Computed values

| Formula | Space group | System | Method | E$_f$ [eV/atom] | lab value |
|---|---|---|---|---|---|
| CdIn2ZrS6 | I41/amd | - | r²SCAN+rVV10 | -1.05 | - |
| LuCuO2 | R-3m | - | r2SCAN meta-GGA | -2.56 | - |
| Ge$_2$SeS$_3$ | P4$_2$/nmc, tetragonal | - | r²SCAN+rVV10 | -0.35 | - |
| Co$_2$NbAl | P4/mmm, tetragonal | - | r2SCAN meta-GGA | -0.31 | - |
| Cu2B2O3I2 | C2 | - | r2SCAN meta-GGA | -1.47 | - |
| indium mononitride (InN) | Pnnm, orthorhombic | - | r2SCAN meta-GGA | -0.08 | InN (P63mc): formation enthalpy = -4.8 kcal/mol (298 K) |
| Ba24LaO25 | I4/m | - | r2SCAN meta-GGA | -2.78 | - |
| TlAgF$_2$ | R$\bar{3}$m, rhombohedral | - | r2SCAN meta-GGA | -1.49 | - |
| TiTaMo$_4$ | Cmmm, orthorhombic | - | r2SCAN meta-GGA | -0.17 | - |
| lead disulfide (PbS$_2$) | I4/mcm, tetragonal | - | r2SCAN meta-GGA | -0.40 | - |
| ReO3-type uranyl oxide | - | - | r2SCAN meta-GGA | -3.22 | formation enthalpy = -290 kcal/mol (δ, 298 K, solution calorimetry) |
| TiGeSi | Fdd2, orthorhombic | - | r2SCAN meta-GGA | -0.43 | - |
| HgTa$_2$S$_4$ | R32, rhombohedral | - | r²SCAN+rVV10 | -1.02 | - |
| WRe$_4$C$_3$ | P$\bar{6}$m2, hexagonal | - | DFT (PBEsol) | -0.13 | - |
| SrBeSi | P6$_3$/mmc, hexagonal | - | r²SCAN+rVV10 | -0.34 | - |
| Sr3PbMn4O10 | Pmn21 | - | r²SCAN+U | -2.36 | - |
| KBa3SrSiS4 | I-4 | - | r2SCAN meta-GGA | -1.91 | - |
| Tl$_2$HfO$_3$ | P2$_1$/m, monoclinic | - | r2SCAN meta-GGA | -2.18 | - |
| LaAu$_2$Cd$_8$In | I4$_1$/amd, tetragonal | - | r2SCAN meta-GGA | -0.29 | - |
| BaIrAs$_2$ | Cmcm, orthorhombic | - | DFT (PBEsol) | -0.75 | - |
| CsPd4Zn2As2 | P4/mmm | - | r²SCAN+rVV10 | -0.51 | - |
| Sr3Fe2O5F2 | I4/mmm | - | r²SCAN+U | -2.86 | - |
| Ta$_9$Ir$_8$Si$_8$ | F$\bar{4}$3m, cubic | NSP calculation | r2SCAN meta-GGA | -0.68 | - |
| ErSc$_4$SbAs$_4$ | I4/m, tetragonal | - | r2SCAN meta-GGA | -1.49 | - |
| RbGeB$_3$O$_7$ | Pna2$_1$, orthorhombic | - | r2SCAN meta-GGA | -2.40 | - |
| K$_{23}$In(CN$_2$)$_{12}$ | P1, triclinic | - | B3LYP | -0.50 | - |
| BaBi$_2$O$_6$ | P$\bar{3}$1m, trigonal | - | r2SCAN meta-GGA | -1.50 | - |
| ZnBeSi$_2$N$_4$ | Pc, monoclinic | - | HSEsol | -1.18 | - |
| PbMg$_7$Ga$_8$Se$_{12}$S$_8$ | P3m1, trigonal | - | HSE06+D3 | -1.06 | - |
| AgAu$_6$Sc$_7$O$_{14}$ | P6$_3$/m, hexagonal | - | r2SCAN meta-GGA | -2.45 | - |
| AgTaS$_3$ | Cmcm, orthorhombic | - | r²SCAN+rVV10 | -0.81 | - |
| TaNbC$_2$ | Fd$\bar{3}$m, cubic | - | r2SCAN meta-GGA | -0.67 | - |